* orthorhombic MoO3·H2O (Cmc2_1): r2SCAN+rVV10 volume per atom 11 Å3/atom
* trigonal Mg6Ta2CdC (P-3m1): DFT (PBEsol) volume per atom 19 Å3/atom